DFT results

Formula  Case  Functional  Remark  ΔEB(In 1s, initial state) with respect to the pristine-film In average [eV]  In 1s binding energy shift without final-state effects, relative to the same atom in the absence of the defect [eV]
non-crystalline InGaZnO₄  In atom (bonded to 5 O and 1 H; to 6 O without the defect; 2.16 Å from the defect) at an O vacancy holding one H (charge +1; as H on metal; the missing O was bonded to 1 In, 1 Ga and 1 Zn; nearest metals Zn at 1.9 Å, Ga at 2.0 Å, In at 2.2 Å, Ga at 2.6 Å and Ga at 2.9 Å)  DFT-r2SCAN  not checked against measurements; a learned potential made the glass; without the cell's charged background, about 0.2 eV higher per unit of positive charge; with the core hole its sign may differ  0.06  0.32